{"formula": "PtSnTe4", "sg": "C2/m", "xc": "r2SCAN meta-GGA", "remark": "doubtful: it includes the strain energy of another functional's geometry", "formation energy from the elements [eV per atom]": -0.24}
{"formula": "Na2NbO6Ta", "sg": "R3", "xc": "DFT-LDA", "remark": "doubtful: it includes the strain energy of another functional's geometry", "formation energy from the elements [eV per atom]": -2.90}
{"formula": "GeSn", "sg": "R3m", "xc": "DFT (PBEsol)", "formation energy from the elements [eV per atom]": 0.09}
{"formula": "Al6P3Sb2As", "sg": "C2", "xc": "DFT (PBE)", "formation energy from the elements [eV per atom]": -0.39}
{"formula": "MoReS4", "sg": "Pm", "xc": "r2SCAN+rVV10", "remark": "doubtful: it includes the strain energy of another functional's geometry", "formation energy from the elements [eV per atom]": -0.73}
{"formula": "Ge2MgO6Zn", "sg": "R3", "xc": "DFT (PBE)", "formation energy from the elements [eV per atom]": -1.82}
{"formula": "LiAg3Be4P4", "sg": "I4mm", "xc": "DFT (PBE)", "formation energy from the elements [eV per atom]": -0.18}
{"formula": "Ge2LiNaO10Ta2", "sg": "C2", "xc": "r2SCAN meta-GGA", "remark": "doubtful: it includes the strain energy of another functional's geometry", "formation energy from the elements [eV per atom]": -2.51}
{"formula": "LaLuNbO8Ta", "sg": "P2", "xc": "TPSS", "remark": "doubtful: it includes the strain energy of another functional's geometry", "formation energy from the elements [eV per atom]": -3.15}
{"formula": "PbSb2Te4", "sg": "R-3m", "xc": "DFT-LDA", "remark": "doubtful: it includes the strain energy of another functional's geometry", "formation energy from the elements [eV per atom]": -0.16}
{"formula": "HfO8Ti2V", "sg": "Cm", "xc": "DFT (PBE)", "formation energy from the elements [eV per atom]": -2.99}
{"formula": "AlGaSe4Zn", "sg": "I-4", "xc": "MACE-MPA-0 (machine-learned potential)", "formation energy from the elements [eV per atom]": -0.75}